Calculated properties

Within ωB97X-D3(BJ), the gas-phase ligand exchange Cu(iPr-amd) + SiH2I2 → CuI + SiH2IN(C(CH3)(NCH(CH3)2))(CH(CH3)2) (iPr-amd: N,N'-diisopropylacetamidinate) is found to have a Cu-I distance (new bond in the first product) of 2.37 Å, a Cu-I Mayer bond order (new bond in the first product) of 1.04, a Hirshfeld charge on the Cu in the first product of 0.36 e, a Si-N distance (new bond in the second product) of 1.81 Å, a Si-N Mayer bond order (new bond in the second product) of 1.42 and a Hirshfeld charge on the Si in the second product of 0.29 e.